Relaxed structures from a DFT study of a free-standing 0.68 nm thick (11-20) film of Ru (P63/mmc); 5 atomic layers, with 5 O atoms/nm² adsorbed in an ordered layer on the top face

They can include metastable forms, forms that only their symmetry keeps from distorting, and reference structures, such as a clean host or a free molecule. Many lattices were held, and may come from another functional.

A film (1 O and 10 Ru atoms), relaxed in PBEsol:
11
Lattice="4.2646 0 0 0 4.6915 0 0 0 20.4" pbc="T T F"
Ru 3.203 0.76 7.594
Ru 1.069 4.021 7.614
Ru 3.201 3.119 8.84
Ru 1.07 1.677 8.856
Ru 3.201 0.838 10.152
Ru 1.071 3.976 10.17
Ru 1.069 1.629 11.533
Ru 3.198 3.148 11.556
Ru 3.211 0.782 12.675
Ru 1.057 3.932 12.994
O 1.093 3.511 14.62

A film (1 O and 10 Ru atoms), relaxed in PBEsol:
11
Lattice="4.2646 0 0 0 4.6915 0 0 0 20.4" pbc="T T F"
Ru 3.174 0.686 7.576
Ru 1.049 3.948 7.596
Ru 1.045 1.604 8.838
Ru 3.181 3.045 8.822
Ru 3.183 0.763 10.135
Ru 1.043 3.903 10.153
Ru 1.046 1.555 11.516
Ru 3.188 3.078 11.537
Ru 3.149 0.714 12.66
Ru 1.084 3.861 12.972
O 0.947 3.454 14.597

A film (1 O and 10 Ru atoms), relaxed in PBEsol:
11
Lattice="4.2646 0 0 0 4.6915 0 0 0 20.4" pbc="T T F"
Ru 3.241 0.785 7.608
Ru 1.104 3.993 7.599
Ru 1.101 1.671 8.841
Ru 3.237 3.11 8.834
Ru 3.233 0.823 10.167
Ru 1.104 3.949 10.161
Ru 3.219 3.139 11.515
Ru 1.104 1.644 11.604
Ru 3.245 0.747 12.742
Ru 1.126 4.041 12.727
O 0.73 1.146 13.564

A film (1 O and 10 Ru atoms), relaxed in r2SCAN:
11
Lattice="4.2646 0 0 0 4.6915 0 0 0 20.4" pbc="T T F"
Ru 3.242 0.785 7.577
Ru 1.106 3.987 7.563
Ru 1.102 1.671 8.831
Ru 3.238 3.106 8.811
Ru 3.235 0.82 10.171
Ru 1.104 3.952 10.152
Ru 3.216 3.14 11.516
Ru 1.099 1.638 11.619
Ru 1.126 4.04 12.749
Ru 3.239 0.749 12.776
O 0.738 1.161 13.596

A film (1 O and 10 Ru atoms, net moment 0.8 μB), relaxed in r2SCAN:
11
Lattice="4.2646 0 0 0 4.6915 0 0 0 20.4" pbc="T T F"
Ru 3.241 0.8 7.576
Ru 1.1 3.973 7.57
Ru 1.103 1.658 8.827
Ru 3.236 3.117 8.812
Ru 3.24 0.823 10.166
Ru 1.106 3.94 10.154
Ru 3.208 3.151 11.511
Ru 1.107 1.641 11.619
Ru 3.245 0.751 12.771
Ru 1.116 4.031 12.761
O 0.74 1.163 13.597

A film (1 O and 10 Ru atoms), relaxed in PBEsol:
11
Lattice="4.2646 0 0 0 4.6915 0 0 0 20.4" pbc="T T F"
Ru 3.205 0.728 7.58
Ru 1.052 3.982 7.58
Ru 1.066 1.62 8.825
Ru 3.19 3.09 8.825
Ru 3.202 0.775 10.159
Ru 1.054 3.935 10.159
Ru 1.114 1.574 11.439
Ru 3.142 3.136 11.439
Ru 3.298 0.929 12.8
Ru 0.959 3.781 12.8
O 4.26 2.355 13.683

A film (1 O and 10 Ru atoms), relaxed in r2SCAN:
11
Lattice="4.2646 0 0 0 4.6915 0 0 0 20.4" pbc="T T F"
Ru 3.211 0.737 7.544
Ru 1.046 3.973 7.544
Ru 1.068 1.617 8.806
Ru 3.189 3.093 8.806
Ru 3.204 0.777 10.154
Ru 1.053 3.933 10.154
Ru 1.116 1.567 11.444
Ru 3.14 3.143 11.444
Ru 3.295 0.942 12.827
Ru 0.961 3.768 12.827
O 4.26 2.355 13.74

A film (1 O and 10 Ru atoms, net moment 2.6 μB), relaxed in r2SCAN:
11
Lattice="4.2646 0 0 0 4.6915 0 0 0 20.4" pbc="T T F"
Ru 3.197 0.764 7.543
Ru 1.06 3.946 7.543
Ru 1.059 1.595 8.798
Ru 3.198 3.115 8.798
Ru 3.198 0.782 10.155
Ru 1.058 3.928 10.155
Ru 1.114 1.573 11.437
Ru 3.142 3.137 11.437
Ru 3.315 0.943 12.834
Ru 0.942 3.767 12.834
O 4.26 2.355 13.753
